{"formula": "Hf2Pt3", "sg": "Cmcm", "xc": "r2SCAN meta-GGA", "mean interband ε2 from 800 to 2500 nm": 22}
{"formula": "KUS3", "sg": "Pm-3m", "xc": "r2SCAN+rVV10", "energy above hull [meV/atom]": 13, "cohesive energy [eV/atom]": 4.83, "density [g/cm³]": 4.49}
{"formula": "Ti2VMo3", "sg": "Cmmm", "xc": "r2SCAN meta-GGA", "electrons per atom (filled shells, Ti 3d)": 2.9, "band centre from the Fermi level (filled shells, Ti 3d) [eV]": -1.47, "electrons per atom (filled shells, V 3d)": 3.9, "band centre from the Fermi level (filled shells, V 3d) [eV]": -1.56, "electrons per atom (filled shells, Mo 4d)": 5.4, "band centre from the Fermi level (filled shells, Mo 4d) [eV]": -1.87}
{"formula": "ganomalite (Ca5Pb9MnSi9O33)", "xc": "r2SCAN+U", "magnetisation [T]": 0.069}
{"formula": "Fe2Co2Al", "sg": "R-3m", "xc": "r2SCAN meta-GGA", "elastic constant (C11) [GPa]": 349, "elastic constant (C12) [GPa]": 96.6, "elastic constant (C13) [GPa]": 80.8, "elastic constant (C33) [GPa]": 365, "elastic constant (C44) [GPa]": 91.9, "elastic constant (C14) [GPa]": -41.9}
{"formula": "Ba4Al3Sn", "sg": "Pmm2", "xc": "r2SCAN meta-GGA", "calculated band gap with spin-orbit coupling [eV]": 0.00}
{"formula": "MnRuSe2", "sg": "P-4m2", "xc": "r2SCAN+rVV10", "log moment slope with log volume": 0.70, "hydrostatic bulk modulus [GPa]": 31.8}
{"formula": "Y2CrVO8", "sg": "F222", "xc": "r2SCAN+U", "effective density of valence states at 300 K [per cm³]": 3.3e+20, "distance to the next valence band of its spin [eV]": 2.01, "distance to the valence top of the other spin [eV]": 2.03}
{"formula": "HfPt9Al2", "sg": "P4/mmm", "xc": "r2SCAN meta-GGA", "reflectance (450 nm) [%]": 63, "reflectance (550 nm) [%]": 62, "reflectance (633 nm) [%]": 57, "reflectance (650 nm) [%]": 56}
{"formula": "HfRhPt4", "sg": "C2/m", "xc": "r2SCAN meta-GGA", "plasma frequency [eV]": 4.54, "rms Fermi velocity [×10⁵ m/s]": 4.05, "resistivity times mean free path [×10⁻¹⁶ Ω m²]": 10.8, "lowest plasma frequency [eV]": 3.93, "highest plasma frequency [eV]": 4.87, "resistivity times mean free path along best axis [×10⁻¹⁶ Ω m²]": 9.30}
{"formula": "Rb2BaCu2H6", "sg": "C2/m", "xc": "r2SCAN shifted to the HSE06 gap", "calculated onset above band gap [eV]": 0.53, "onset of direct absorption at 10 per μm [eV]": 3.45, "direct absorption at 589 nm [per μm]": 0.00, "efficiency of an ideal solar cell 0.5 μm thick by direct absorption [%]": 9.7}
{"formula": "CaPd2Cu3", "sg": "P6/mmm", "xc": "r2SCAN meta-GGA", "bulk modulus [GPa]": 116}
{"formula": "CrSbTe", "sg": "P2_13", "xc": "r2SCAN+SOC", "spin magnetisation [T]": 0.47}
{"formula": "Pd2PtBi", "sg": "Pmma", "xc": "r2SCAN meta-GGA", "unscreened plasma energy of free electrons [eV]": 2.89, "least unscreened plasma energy over polarisations [eV]": 2.62, "lowest plasmon [eV]": 18.12, "plasmonic quality −ε1/ε2 at 633 nm": 0.23, "sunlight absorbed by an opaque piece [%]": 36, "daylight through a 10 nm film [%]": 18}
{"formula": "Pr2NiO4", "sg": "P4_2/ncm", "xc": "r2SCAN meta-GGA", "Neel temperature without 4f moments [K]": 243, "mean field temperature without 4f moments [K]": 536, "Curie Weiss temperature without 4f moments [K]": -493, "magnon bandwidth [meV]": 157, "fastest magnon speed [km/s]": 66}
{"formula": "YIn3Se6", "sg": "P2_1/m", "xc": "r2SCAN+rVV10 shifted to the HSE06 gap", "calculated onset above band gap [eV]": 0.47, "onset of direct absorption at 10 per μm [eV]": 1.83, "direct absorption at 589 nm [per μm]": 9.5, "efficiency of an ideal solar cell 0.5 μm thick by direct absorption [%]": 20.0}